Simulation summary

wurtzite AlAs (space group P6_3mc, No. 186), -3.6% [11-20] uniaxial strain by GW (G₀W₀@PBE) -> calculated band gap 1.97 eV [experiment: unstrained AlAs (phase not stated): band gap 2.22 eV (77 K, indirect)]
MoReS3Se (space group P-6m2, No. 187) by LDA (VWN) -> density of states within about 0.4 eV of the Fermi level 0.383 states/eV per atom
NbWMoC3 (space group P3m1, No. 156) by LDA -> density of states within about 0.4 eV of the Fermi level 0.381 states/eV per atom
PbSi2Ge3 (space group C222, No. 21) by PBE -> formation energy 0.17 eV per atom